DFT results

DFT (r2SCAN) gives hexagonal Al3Cu2RhZr3 [P-62m, #189] a phonon-limited in-plane resistivity ρab at 300 K of 76.74 μΩ cm, a ρc (phonon-limited, 300 K) of 38.44 μΩ cm, a λ of 0.453 and a mean free path of electrons at 300 K of 3.408 nm.

vdW-DF3-opt2 predicts that hexagonal Al2In3Ti3 [P-62m, #189] has a volume per atom of 18.4 Å³/atom.

r2SCAN+SOC gives tetragonal CdZnCa8Ba2 [I4/mmm, #139] an E_f of -0.07 eV per atom.

HSE12 predicts that orthorhombic Al3InN4 [Amm2, #38] (+3% equibiaxial strain in (001)) has a calculated bandgap of 3.53 eV.

DFT (PBEsol) predicts that BSiSbN4 [R3] has a volume per atom of 14.7 Å³/atom.

GW (G₀W₀@r2SCAN) gives monoclinic Al2O3 [C2/m, #12] (fixed Ga2O3 cell) a calculated direct band gap of 6.688 eV. Experiment gives unstrained Al2O3 (α, R-3c) a band gap of 8.7 eV (single crystal).

DFT (r2SCAN) gives Zn4OTe3 [P-43m] (+3% biaxial strain in the (001) plane, other dimensions held) a DOS within ~0.2 eV of EF of 0.137 states/eV per atom, an energy difference ΔE with respect to the unstrained lattice of 16.66 meV atom⁻¹ and a mean in-plane stress σ∥ (positive = tensile) of 3.562 GPa.

DFT (LDA) gives orthorhombic Fe2RuCoSr2Si4 [C222, #21] (remark: doubtful: it includes the strain energy of another functional's geometry) an E_f of -0.57 eV per atom.

hybrid DFT (HSE06) predicts that monoclinic Nb4Zr [C2/m, #12] (fixed TiNb4 cell) (remark: without LO-TO splitting) has an ω_max(Γ) of 186 1/cm.

DFT (r2SCAN) predicts that tetragonal InCaSe2 [P4/mmm, #123] has a volume per atom of 25.9 Å³/atom.

hybrid DFT (HSE06) gives trigonal HfTiSSe3 [P3m1, #156] (at 0.5 GPa) (remark: doubtful) a calculated direct band gap of 0.747 eV.

DFT (LDA) predicts that monoclinic PoSe2 [C2/m, #12] (remark: doubtful: it relaxed to a cell whose proportions differ from the given one's by over 8%) has a volume per atom of 27.0 Å³/atom.